crystal	system	method	remark	result
cyclo[C(CHCH3)CHCHCHCH]* + O* → cyclo[C(CHCH2)CHCHCHCH]* + OH* on Ru(0001)	-	harmonic transition-state theory on RPBE//rev-vdW-DF2	-	log10 of the forward rate constant in site⁻¹ s⁻¹ at 200 °C and unit coverages -2.9; log10 of the forward rate constant in site⁻¹ s⁻¹ at 300 °C and unit coverages -0.1; log10 of the forward rate constant in site⁻¹ s⁻¹ at 400 °C and unit coverages 1.8; base-10 logarithm of the per-site reverse rate constant in s⁻¹ at 300 °C and unit coverages 3.8
reaction MoH2Cp2* + H* → MoH2(Cp)* + CpH* on Mo/N-terminated β-Mo2N(001)	-	harmonic transition-state theory on RPBE//rev-vdW-DF2	the saddle is only one stage's, and another may be higher; DFT didn't follow the whole path	log10 of the forward rate constant in site⁻¹ s⁻¹ at 200 °C and unit coverages -2.4; log10 of the forward rate constant in site⁻¹ s⁻¹ at 300 °C and unit coverages 0.3; log10 of the forward rate constant in site⁻¹ s⁻¹ at 400 °C and unit coverages 2.3; base-10 logarithm of the per-site reverse rate constant in s⁻¹ at 300 °C and unit coverages -4.7
splitting of molecularly adsorbed P2 into 2 P adatoms on Al/Sc-terminated Al3Sc(111)	-	harmonic transition-state theory on r²SCAN+rVV10//rev-vdW-DF2	the same calculation in rev-vdW-DF2 missed its lab check on barriers	log10 of the forward rate coefficient in s⁻¹ at 200 °C 7.1; log10 of the forward rate coefficient in s⁻¹ at 300 °C 8.0; log10 of the forward rate coefficient in s⁻¹ at 400 °C 8.7; base-10 logarithm of the per-site reverse rate constant in s⁻¹ at 300 °C and unit coverages 0.0
decomposition of adsorbed Ta(NH)Br4 to adsorbed TaNBr4 and adsorbed H on the nitrogen-terminated (10-11) face of ε-TaN	-	harmonic transition-state theory on optB88-vdW//rev-vdW-DF2	the same calculation in rev-vdW-DF2 missed its lab check on barriers	log10 of the forward rate coefficient in s⁻¹ at 200 °C 3.6; log10 of the forward rate coefficient in s⁻¹ at 300 °C 5.3; log10 of the forward rate coefficient in s⁻¹ at 400 °C 6.5; base-10 logarithm of the per-site reverse rate constant in s⁻¹ at 300 °C and unit coverages -3.5
SiH2(a) → SiH(a) + H(a) on the Rh(111) facet	-	harmonic transition-state theory on r²SCAN+rVV10//rev-vdW-DF2	the same calculation in rev-vdW-DF2 missed its lab check on barriers; a bond is so stretched that an adsorbate may be little more than its pieces; the slab's lower magnetic state isn't used; further bonds break past the saddle	log10 of the forward rate coefficient in s⁻¹ at 200 °C 12.9; log10 of the forward rate coefficient in s⁻¹ at 300 °C 12.9; log10 of the forward rate coefficient in s⁻¹ at 400 °C 12.9
splitting of surface-bound AlF into adsorbed aluminum and fluorine atoms on Mo(111)	-	harmonic transition-state theory on RPBE//rev-vdW-DF2	-	log10 of the forward rate coefficient in s⁻¹ at 200 °C 9.5; log10 of the forward rate coefficient in s⁻¹ at 300 °C 10.1; log10 of the forward rate coefficient in s⁻¹ at 400 °C 10.5; base-10 logarithm of the per-site reverse rate constant in s⁻¹ at 300 °C and unit coverages 10.2; log10 of the fraction of gas-phase collisions with the surface that lead to reaction at 300 °C 0.0
formation of SiHCl* and an adsorbed hydrogen atom from SiH2Cl* on silicon-terminated C49-type TiSi2(021) (Miller indices for a < c < b)	-	harmonic transition-state theory on rev-vdW-DF2	this method missed its lab check on barriers; the barrier may be too low, as DFT didn't follow the whole path	log10 of the forward rate coefficient in s⁻¹ at 200 °C 8.1; log10 of the forward rate coefficient in s⁻¹ at 300 °C 9.0; log10 of the forward rate coefficient in s⁻¹ at 400 °C 9.6; base-10 logarithm of the per-site reverse rate constant in s⁻¹ at 300 °C and unit coverages 7.3
ring-opening reaction of cyclo[C(CH3)(NCH3)N(CH3)Si]* to adsorbed SiC(CH3)(NCH3)2 over Ir(111)	-	harmonic transition-state theory on r²SCAN+rVV10//rev-vdW-DF2	the same calculation in rev-vdW-DF2 missed its lab check on barriers; only an estimate, as no saddle converged; further bonds break past the saddle	log10 of the forward rate coefficient in s⁻¹ at 200 °C -12.9; log10 of the forward rate coefficient in s⁻¹ at 300 °C -8.4; log10 of the forward rate coefficient in s⁻¹ at 400 °C -5.1
reaction Ti(CH3CH(CH3)O)2N* + H* → Ti(CH3CH(CH3)O)N* + CH3CH(CH3)OH* on N/Ti-terminated TiN(100)	-	harmonic transition-state theory on optB88-vdW//rev-vdW-DF2	the same calculation in rev-vdW-DF2 missed its lab check on barriers; the saddle is only one stage's, and another may be higher; DFT didn't follow the whole path	log10 of the forward rate constant in site⁻¹ s⁻¹ at 200 °C and unit coverages -9.2; log10 of the forward rate constant in site⁻¹ s⁻¹ at 300 °C and unit coverages -5.4; log10 of the forward rate constant in site⁻¹ s⁻¹ at 400 °C and unit coverages -2.7
surface reaction SiF3CH3(a) → SiF2CH3(a) + F(a) on the Si termination of tetragonal MoSi2(112) in the presence of 14.5 preadsorbed F atoms per nm²	supercell area of 1.24 nm²	harmonic transition-state theory on r²SCAN+rVV10//rev-vdW-DF2	the same calculation in rev-vdW-DF2 missed its lab check on clean surfaces' barriers; the surface itself rearranges; the layer rearranges into a lower form than its reference; an adsorbed state may be short-lived; the layer has a lower arrangement that the search missed; counts from the reactant's rearranged layer; the top may be too high, as its layer is in a higher form than the reactant's; may include a further rebuilding of the surface	log10 of the forward rate coefficient in s⁻¹ at 200 °C -15.7; log10 of the forward rate coefficient in s⁻¹ at 300 °C -10.9; log10 of the forward rate coefficient in s⁻¹ at 400 °C -7.5
surface reaction CH4_ads → CH3_ads + H_ads on NiAl(110), Al/Ni termination	-	harmonic transition-state theory on optB88-vdW//rev-vdW-DF2	the same calculation in rev-vdW-DF2 missed its lab check on barriers	log10 of the forward rate coefficient in s⁻¹ at 200 °C -3.4; log10 of the forward rate coefficient in s⁻¹ at 300 °C -1.0; log10 of the forward rate coefficient in s⁻¹ at 400 °C 0.8; base-10 logarithm of the per-site reverse rate constant in s⁻¹ at 300 °C and unit coverages 7.1; log10 of the fraction of gas-phase collisions with the surface that lead to reaction at 300 °C -12.4
surface reaction AlClF_ads → AlF_ads + Cl_ads on IrAl(110), Al/Ir termination	-	harmonic transition-state theory on r²SCAN+rVV10//rev-vdW-DF2	the same calculation in rev-vdW-DF2 missed its lab check on barriers	log10 of the forward rate coefficient in s⁻¹ at 200 °C 8.4; log10 of the forward rate coefficient in s⁻¹ at 300 °C 9.2; log10 of the forward rate coefficient in s⁻¹ at 400 °C 9.8; base-10 logarithm of the per-site reverse rate constant in s⁻¹ at 300 °C and unit coverages 10.8
reaction CNH2* → NH2* + C* on Si-terminated ZrSi2(021) (axes c < a < b)	-	harmonic transition-state theory on RPBE//rev-vdW-DF2	-	log10 of the forward rate coefficient in s⁻¹ at 200 °C 9.2; log10 of the forward rate coefficient in s⁻¹ at 300 °C 9.9; log10 of the forward rate coefficient in s⁻¹ at 400 °C 10.4; base-10 logarithm of the per-site reverse rate constant in s⁻¹ at 300 °C and unit coverages -4.9
the reaction chain-C6* → CCCC* + C2* on Al-terminated Al3Ti(110)	chain-C6: a chain of bare carbon atoms	harmonic transition-state theory on optB88-vdW//rev-vdW-DF2	the same calculation in rev-vdW-DF2 missed its lab check on barriers	log10 of the forward rate coefficient in s⁻¹ at 200 °C 3.0; log10 of the forward rate coefficient in s⁻¹ at 300 °C 4.6; log10 of the forward rate coefficient in s⁻¹ at 400 °C 5.8; base-10 logarithm of the per-site reverse rate constant in s⁻¹ at 300 °C and unit coverages 6.9
reaction Co(CH2CHCH2)* + H* → Co* + CH3CHCH2* on Al/Co-terminated CoAl(110)	-	harmonic transition-state theory on r²SCAN+rVV10//rev-vdW-DF2	the same calculation in rev-vdW-DF2 missed its lab check on barriers; the energy of spin polarization is rev-vdW-DF2's; the program warned about an electronic state; may be too high, as its change with spin is borrowed; the slab's lower magnetic state isn't used	log10 of the forward rate constant in site⁻¹ s⁻¹ at 200 °C and unit coverages -3.6; log10 of the forward rate constant in site⁻¹ s⁻¹ at 300 °C and unit coverages -0.8; log10 of the forward rate constant in site⁻¹ s⁻¹ at 400 °C and unit coverages 1.1; base-10 logarithm of the per-site reverse rate constant in s⁻¹ at 300 °C and unit coverages 3.9
the reaction CH2NC(CH3)NCH2* → CH2NC(CH3)NCH* + H* on Ni-terminated δ-Ni2Si(100) (axes b < a < c)	-	harmonic transition-state theory on optB88-vdW//rev-vdW-DF2	the same calculation in rev-vdW-DF2 missed its lab check on barriers	log10 of the forward rate coefficient in s⁻¹ at 200 °C 4.0; log10 of the forward rate coefficient in s⁻¹ at 300 °C 5.7; log10 of the forward rate coefficient in s⁻¹ at 400 °C 6.8; base-10 logarithm of the per-site reverse rate constant in s⁻¹ at 300 °C and unit coverages 9.0
reaction cyclo[C(CCH3)CCHCHCH]* → cyclo[CCCHCHCH]* + CH3C* on Si-terminated CoSi2(111)	-	harmonic transition-state theory on rev-vdW-DF2	this method missed its lab check on barriers	log10 of the forward rate coefficient in s⁻¹ at 200 °C -0.1; log10 of the forward rate coefficient in s⁻¹ at 300 °C 2.3; log10 of the forward rate coefficient in s⁻¹ at 400 °C 3.9; base-10 logarithm of the per-site reverse rate constant in s⁻¹ at 300 °C and unit coverages 8.6
SiH3(a) → SiH2(a) + H(a) on the Cu(111) facet	-	harmonic transition-state theory on RPBE//rev-vdW-DF2	-	log10 of the forward rate coefficient in s⁻¹ at 200 °C 7.8; log10 of the forward rate coefficient in s⁻¹ at 300 °C 8.6; log10 of the forward rate coefficient in s⁻¹ at 400 °C 9.2; base-10 logarithm of the per-site reverse rate constant in s⁻¹ at 300 °C and unit coverages 10.7
surface reaction CH3Cl* → CH3* + Cl* on the Si-terminated IrSi(011) surface (axes b < a < c)	-	harmonic transition-state theory on r²SCAN+rVV10//rev-vdW-DF2	the same calculation in rev-vdW-DF2 missed its lab check on barriers	log10 of the forward rate coefficient in s⁻¹ at 200 °C 5.1; log10 of the forward rate coefficient in s⁻¹ at 300 °C 6.3; log10 of the forward rate coefficient in s⁻¹ at 400 °C 7.3; base-10 logarithm of the per-site reverse rate constant in s⁻¹ at 300 °C and unit coverages -12.9; log10 of the fraction of gas-phase collisions with the surface that lead to reaction at 300 °C -3.6
reaction TaCl* + H* → Ta* + HCl* on Al-terminated Al3Ta(110)	-	harmonic transition-state theory on optB88-vdW//rev-vdW-DF2	the same calculation in rev-vdW-DF2 missed its lab check on barriers; a lower minimum lies just before the saddle	log10 of the forward rate constant in site⁻¹ s⁻¹ at 200 °C and unit coverages -9.3; log10 of the forward rate constant in site⁻¹ s⁻¹ at 300 °C and unit coverages -5.4; log10 of the forward rate constant in site⁻¹ s⁻¹ at 400 °C and unit coverages -2.6
SiH3Cl(ads) → SiH2Cl(ads) + H(ads) on Si-terminated Mo5Si3(110)	-	harmonic transition-state theory on RPBE//rev-vdW-DF2	the barrier may be too low, as DFT didn't follow the whole path; it probably has a faster way to split	log10 of the forward rate coefficient in s⁻¹ at 200 °C 12.7; log10 of the forward rate coefficient in s⁻¹ at 300 °C 12.7; log10 of the forward rate coefficient in s⁻¹ at 400 °C 12.7; base-10 logarithm of the per-site reverse rate constant in s⁻¹ at 300 °C and unit coverages 6.5; log10 of the fraction of gas-phase collisions with the surface that lead to reaction at 300 °C 0.0
reaction Cu(P(CH3)3)(Cp)* → Cu(P(CH3)3)* + (Cp)* on Al-terminated θ-CuAl2(001)	-	harmonic transition-state theory on rev-vdW-DF2	this method missed its lab check on barriers; the saddle has no imaginary mode on a rigid slab	log10 of the forward rate coefficient in s⁻¹ at 200 °C 12.1; log10 of the forward rate coefficient in s⁻¹ at 300 °C 12.2; log10 of the forward rate coefficient in s⁻¹ at 400 °C 12.2; base-10 logarithm of the per-site reverse rate constant in s⁻¹ at 300 °C and unit coverages 4.2; log10 of the fraction of gas-phase collisions with the surface that lead to reaction at 300 °C 0.0